Simulation summary

Calculations on a Zn atom (bonded to 4 O; 3.88 Å from the defect) at an O vacancy holding two H (charge 0; as two H on metals; the missing O was bonded to 1 Ga and 2 Zn; nearest metals Ga at 1.8 Å, Zn at 2.0 Å, Zn at 2.8 Å, In at 2.9 Å and Ga at 3.7 Å) in low-density a-InGaZnO4 (ρ = 4.75 g/cm³) with DFT (r2SCAN) (remark: not checked against measurements; a learned potential made the glass; with the core hole its sign may differ) yield a Zn 1s XPS binding energy shift (initial-state approximation) referenced to the mean of all Zn sites in the defect-free film of -0.24 eV and a defect-induced initial-state shift in the Zn 1s binding energy of the same atom of 0.01 eV.